formula; method; remark; minimum Rh-Rh distance [Å]
Σ33 (441)[1-10] symmetric tilt grain boundary in fcc Rh; r2SCAN meta-GGA; "a lower structure may exist; may depend on the cell's size"; 2.40